First-principles data

| formula | symmetry | system | theory | remark | result |
|---|---|---|---|---|---|
| reaction Ru(C2H5)Cp(CO)2* → Ru(C2H5)(CO)2* + (Cp)* on Ru(0001) | - | - | r²SCAN+rVV10//rev-vdW-DF2 | this method puts whole depositions too far uphill | surface reaction energy ΔE, each adsorbate in its own cell -1.32 eV |
| gas-phase reaction Li(mmp) → Li + mmp | - | mmp: 1-methoxy-2-methyl-2-propoxo | a collision-limit estimate on PBE0-D3(BJ) | not checked against measurements | upper-limit estimate of log10(k∞ / s⁻¹) at T = 200 °C -26.1; upper-limit estimate of log10(k∞ / s⁻¹) at T = 300 °C -18.6; upper-limit estimate of log10(k∞ / s⁻¹) at T = 400 °C -13.3 |
| O vacancy near the interface of SiO₂ on a Si₀.₇₅Ge₀.₂₅(001) layer strained to the Si lattice | - | 0.3 Å from the interface 1 plane, in Si₀.₇₅Ge₀.₂₅, coordinated to 2 Si | HISS | one site in one model; shallow levels aren't counted | defect charge q stable over the whole Si₀.₇₅Ge₀.₂₅ bandgap 0.00 e |
| reaction MoO(acac)2(OH)* → MoO(acac)2* + OH* on Mo(110) | - | acac: acetylacetonate | r²SCAN+rVV10//rev-vdW-DF2 | this method puts whole depositions too far uphill | surface reaction energy ΔE, each adsorbate in its own cell -0.68 eV |
| amorphous In-Ga oxide (In:Ga = 3:1) | - | O atom (bonded to 3 In; 3.29 Å from the defect) at an O vacancy (charge 0; the missing O was bonded to 3 In and 1 Ga; nearest metals Ga at 1.6 Å, In at 1.9 Å, In at 2.4 Å, In at 2.5 Å and In at 3.7 Å) | r2SCAN | not checked against measurements; a learned potential made the glass; with the core hole its sign may differ | initial-state ΔBE(O 1s) vs. the O mean in the defect-free film -0.03 eV; initial-state ΔBE(O 1s) vs. the same atom without the defect 0.11 eV |
| aqueous-phase H⁺ dissociation step from C₃H₆NO₂S⁻ to C₃H₅NO₂S²⁻ | - | ligand, in any protonation state: L-cysteinate | DLPNO-CCSD(T)/CBS//B3LYP-D4 plus ωB97M-V/SMD solvation with no outer waters and a literature proton hydration energy | the same calculation in ωB97M-V/SMD missed its lab check; the method's mean absolute error on like measurements is 3.2 log units | ionisation constant pKa at 25 °C 19.8 |
| a-InZnO (In:Zn = 1:2) | - | H atom (neighbours Zn at 1.64 Å (which has 3 O), In at 2.10 Å (4 O); nearest O at 2.50 and 2.54 Å) with the most spin in its sphere at an O vacancy holding two H (charge +1; as two H on metals; the missing O was bonded to 1 In and 3 Zn; nearest metals Zn at 1.7 Å, In at 1.9 Å, Zn at 2.2 Å, Zn at 2.7 Å and In at 3.2 Å) | LAK on r²SCAN geometries | a learned potential made the glass; this form is never the stable one in HSE06 | local s spin magnetization inside the PAW sphere 0.129 electrons |
| SiBrCl₂* dissociation to SiBrCl* + Cl* over Si-terminated TiSi(210) (lattice constants b < c < a) | - | - | RPBE//rev-vdW-DF2 | not checked against measurements | surface reaction energy ΔE, each adsorbate in its own cell -0.06 eV |
| dried amorphous SiO2, with strained, exposed Si and 1.4 free OH per nm² | - | reaction SiMe3(NMe2) → SiMe3* + NMe2* (opening one of the surface's Si-O bonds; SiMe3(NMe2) = (dimethylamino)trimethylsilane), 1.45 nm² cell | r²SCAN+rVV10 | an unconfirmed saddle; one patch of a glass that a learned potential made; the slab has a lower form | dTS(Si–O) of the bond formed in the reaction 2.04 angstrom; dTS(N–Si) of the bond formed in the reaction 1.81 angstrom; Si–N separation at the saddle point for the bond that breaks 2.02 angstrom; O–Si separation at the saddle point for the bond that breaks 2.57 angstrom; lower bound on the magnitude of the imaginary vibrational frequency at the transition state 85 1/cm |
| gaseous PtBr4 | - | name: platinum tetrabromide | ωB97M-V//ωB97X-D3(BJ) | - | proportion of Br 4p character in the extra electron's orbital in the optimised anion structure 60 %; proportion of Pt 5d character in the extra electron's orbital in the optimised anion structure 40 %; excess-electron orbital RMS radius (optimised anion) 2.3 angstrom |
| HfZrO₄ (HZO) | #2 | N at an interstitial site (Nᵢ), atomically ordered alloy | r²SCAN with HSE06 band edges | a lower state may be missing; the guest may have taken a host atom's site; a further charge may be stable | q_min (lowest stable charge state) -3 e |
| Nb (niobium) | - | vacancy-mediated Co diffusion on the Nb sublattice, path: the lowest for long-range travel | PBEsol | an unconfirmed saddle; this method missed its lab check | minimum eigenvalue of ΔPij = Pij(saddle) − ⟨Pij(ground state)⟩, averaged over orientations, P being the elastic dipole tensor (positive for expansion) 1.0 eV; middle principal value of the elastic dipole difference between the transition state and the orientational average of the ground state, positive for expansion 3.7 eV; largest eigenvalue of ΔPij = Pij(saddle) − ⟨Pij(ground state)⟩ averaged over orientations (positive for lattice expansion) 3.7 eV |
| As in place of one Si atom in the top plane of the Si-terminated Mo3Si(110) surface | - | - | rev-vdW-DF2 | - | As height above the topmost atoms of the clean surface 0.15 angstrom; As displacement from the ideal lattice site 0.15 angstrom; distance from the arsenic atom to its nearest molybdenum neighbor 2.63 angstrom; net charge on arsenic (Bader partitioning) -0.67 e; largest shift in a host atom's position 0.09 angstrom |
| m-hafnium oxide | - | substitutional Ru on the Hf site (RuHf), charge +1, spin 3/2, about C1 symmetry, nucleus: Hf with 7 O at 2.03 to 2.22 Å, 3.18 Å from the atom with the most spin | PBEsol on HSE06 geometries | hardly checked against measurements for such a metal; the isotropic part lacks core polarization | ¹⁷⁷Hf Fermi contact hyperfine interaction 10.2 MHz; ¹⁷⁷Hf anisotropic hyperfine parameter b (A∥ = a + 2b) 0.97 MHz |
| Si(111) covered by 1 ML H (one per top Si atom) | - | etch step (*Si)GeH3 + HCl(g) → *SiH + GeH3Cl(g) (HCl breaking the last Ge-Si back bond), 1.15 nm² slab cell | r²SCAN+rVV10 | - | Ge-Cl separation at the saddle point (bond formed in the reaction) 2.84 angstrom; Si-H separation at the saddle point (bond formed in the reaction) 1.70 angstrom; interatomic Cl-H distance in the activated complex (bond cleaved by the reaction) 1.98 angstrom; interatomic Ge-Si distance in the activated complex (bond cleaved by the reaction) 2.76 angstrom; ν_imag of the transition state (lower bound) 416 1/cm |
| Co | P63/mmc | randomly placed interstitial H atoms, 12.0 per 100 lattice sites, begun with parallel moments | PBEsol | - | closest H···H contact 2.46 angstrom; minimum H–Co nearest-neighbor distance 1.73 angstrom; closest Co···Co contact 2.37 angstrom |
| o-Hf₀.₅Zr₀.₅O₂ (Pca2₁, polar) | - | film orientation (001), 0% biaxial strain, Hf₁₆Zr₁₆O₆₄ simulation cell, one quasi-random structure | LDA | not checked against measurements | a lattice parameter 5.198 angstrom; lattice constant b 4.997 angstrom; unit-cell edge c 5.014 angstrom |
| TS of the ligand exchange RhCl(CO)₂(g) + BH₃(g) → RhH(CO)₂(g) + BH₂Cl(g) | - | step 2 of 2 on the singlet surface | ωB97X-D3(BJ) | - | imaginary frequency magnitude 169 1/cm; Rh···B separation in the additional bonding contact between the reactants 2.15 angstrom; bond order (Mayer) of the additional Rh···B bonding interaction between the reactants 0.33; Rh···H separation in the additional bonding contact between the reactants 1.97 angstrom; bond order (Mayer) of the additional Rh···H bonding interaction between the reactants 0.17; total Hirshfeld charge of the reactant 1 fragment 0.16 e |
| ScRe₂O₆ | #14 | structure optimized with r2SCAN, axes chosen so that a > c > b | PBEsol + Boltzmann transport with a constant mean free path | the same calculation in r2SCAN missed its lab check; so anisotropic that a polycrystal's value can lie far from the mean | direction-averaged ordinary low-field Hall coefficient RH at 295 K (negative for electrons) -4.16 ×10⁻¹⁰ m³/C |
| gas-phase dissociation SiCpF → SiCp + F | - | - | ωB97M-V//ωB97X-D3(BJ) | not checked against measurements | bond dissociation energy D_0 6.40 eV |
| low-density amorphous structure of InGaZnO₄ at 4.75 grams per cubic centimetre | - | O atom (bonded to 1 In and 2 Ga; 3.17 Å from the defect) at interstitial H (charge +1; as a hydroxyl; nearest metals Ga at 2.5 Å, Ga at 2.7 Å, In at 2.8 Å, Ga at 3.3 Å and Ga at 3.9 Å) | HSE06 on r²SCAN geometries | such values missed their lab check; a learned potential made the glass; includes a lasting rearrangement of the glass | ¹⁷O quadrupole coupling constant (C_Q) 5.84 MHz |
| otherwise H-covered Si(001)-2×1 | - | reaction SiH2Cl2(g) → SiH2Cl* + Cl* (dissociative adsorption) at the two atoms of one dimer (bare Ge and bare Ge), 2.36 nm² cell | transition-state theory on HSE06-D3(BJ)//r²SCAN+rVV10 | r2SCAN+rVV10 missed its lab check on barriers | log10 k (s⁻¹) for barrier crossing from the adsorbed state, 800 °C 10.4; log10 k (s⁻¹) for barrier crossing from the adsorbed state, 1000 °C 10.6 |
| B20 cobalt monosilicide | - | substitutional Rh on the Co site (RhCo) | PBEsol | not checked against measurements | formation energy change ΔE_form for a -1.5% hydrostatic change in cell volume 119 meV; formation energy change ΔE_form for a +1.5% hydrostatic change in cell volume -113 meV; change in defect formation energy at -2% biaxial strain in the (001) plane 205 meV; change in defect formation energy at +2% biaxial strain in the (001) plane -172 meV; formation energy relative to the unstrained crystal at -1% strain under [100] uniaxial stress 35 meV; formation energy relative to the unstrained crystal at +1% strain under [100] uniaxial stress -32 meV |
| gaseous FeCp(SiH3)(CO) | - | name: carbonyl(cyclopentadienyl)(silyl)iron | B2GP-PLYP-D3(BJ)//ωB97X-D3(BJ) | not checked against measurements; spin-contaminated | vertical electron affinity 0.66 eV; adiabatic electron affinity 1.20 eV; vertical photodetachment energy of the anion 1.29 eV |
| alpha-gallium oxide | #167 | substitutional La on the Ga site (LaGa) | DD-RSH-CAM | - | distance between La and its nearest neighbor O in the +3 charge state 2.22 angstrom; La displacement from the ideal lattice site, charge state +3 0.61 angstrom; distance between La and its nearest neighbor O in the +1 charge state 2.20 angstrom; La displacement from the ideal lattice site, charge state +1 0.51 angstrom; distance between La and its nearest neighbor O in the 0 charge state 2.18 angstrom; La displacement from the ideal lattice site, charge state 0 0.49 angstrom |
| reaction CuCl* + SiH3* → Cu* + SiH3Cl* on Cu(111) | - | - | harmonic transition-state theory on rev-vdW-DF2 | this method missed its lab check on barriers; the saddle is only one stage's, and another may be higher; DFT didn't follow the whole path | log10 of the forward rate constant in s⁻¹ at 200 °C, per site at unit coverages 5.8; log10 of the forward rate constant in s⁻¹ at 300 °C, per site at unit coverages 6.8; log10 of the forward rate constant in s⁻¹ at 400 °C, per site at unit coverages 7.5; 300 °C reverse rate constant per site at unit coverages, log10(k/s⁻¹) 12.2 |
| nitrided SiO₂/4H-SiC (polar faces) | - | Si atom (bonded to 3 O at 1.61 to 1.64 Å and 1 Si at 2.57 Å; 1.3 Å from the defect's centre; 4.9 Å into the amorphous SiO2 from the interface at the Si face (0001) of 4H-SiC) at an O vacancy (charge 0; 4.6 Å into the amorphous SiO2 from the interface at the Si face (0001) of 4H-SiC) in a stack | r²SCAN ΔSCF on HSE06 geometries | atoms' shifts narrowly missed their lab check; one small model of the interface; the frozen core made Si's shifts 12% too large in test molecules; includes this model's interface dipole | shift in the silicon 2p core-electron binding energy from its mean inside the pristine 4H-SiC 2.13 eV |
| gaseous CrS⁻ | - | sextet, anion of: chromium monosulfide | ωB97X-D3(BJ) | - | Cr partial atomic charge (Hirshfeld) -0.20 e; S partial atomic charge (Hirshfeld) -0.81 e; Hirshfeld spin population on the Cr atom 5.05; Hirshfeld spin population on the S atom -0.05 |
| RuO(OH)(g) dissociating to RuO(g) and OH(g) | - | - | ωB97M-V//ωB97X-D3(BJ) | not checked against measurements; a ground state's spin is unsure | bond dissociation energy D_0 3.87 eV |
| oxygen vacancy in 1:3:2 amorphous In-Ga-Zn oxide (In:Ga:Zn cation ratio) | - | site-averaged, N = 3, O-site neighbors: 2 In, 1 Ga, 1 Zn | HSE06 | a learned potential made the glass; probably too shallow; leaves out levels buried in the valence band | occupied Kohn-Sham defect level with respect to the conduction band edge, charge 0 -1.78 eV |
| Zn(C₂H₅)₂* fragmentation step giving Zn(C₂H₅)* + C₂H₅* on an Rh(111) slab | - | - | harmonic transition-state theory on rev-vdW-DF2 | this method missed its lab check on barriers; it probably has a faster way to split; no saddle, as the path falls straight to the products; a reactant or product has no intact minimum | 300 °C reverse rate constant per site at unit coverages, log10(k/s⁻¹) 3.7 |
| wurtzite Al₀.₇₅Sc₀.₂₅N alloyed with Zn and Si at 8.33% and 8.33% of the cation sites, respectively | - | fully relaxed, single Al₂₈Sc₁₂Si₄Zn₄N₄₈ SQS, single domain | LDA | not checked against measurements | piezoelectric coefficient e33 2.36 C m⁻²; piezoelectric coefficient e31 -0.75 C m⁻²; piezoelectric coefficient e15 -0.33 C m⁻²; e31,f piezoelectric coefficient of a substrate-clamped film -2.06 C m⁻² |